{"formula": "AlRe₈Ti₂Zr", "sg": "No. 156", "xc": "DFT (LDA)", "remark": "doubtful: it includes the strain energy of another functional's geometry", "energy of mixing from Ti3Re8Al and Zr3Re8Al in the P3m1 structure [meV/atom]": -3.448}